hcp Al (space group P63/mmc) / HISS (remark: without LO-TO splitting) / ω$_{max}$(Γ) 317 cm⁻¹
AgCuZnGeTe4 (space group I-4) / PET-MAD-S 1.6 (machine-learned potential) (remark: without LO-TO splitting) / ω$_{max}$(Γ) 215 cm⁻¹
A15 V$_3$Ga (space group Pm$\bar{3}$n, #223), +1.8% shear strain between [110] and [001] / DFT-PBEsol / density of states N(E) averaged over approximately E$_F$ ± 0.2 eV 1.800 states/eV per atom / strain energy 0.247 meV per atom / σ$_{shear}$ 0.343 GPa
La$_2$S$_3$ (space group R$\bar{3}$c, #167) / GW (G0W0@r²SCAN) / calculated E$_g$^dir 4.337 eV; vs lab value: La2S3 (γ, Th3P4-defect structure, I-43d): optical gap 2.9 eV